Ca2AlTaO6 (P2_1/c) by r2SCAN → r2SCAN high-frequency relative permittivity 4.00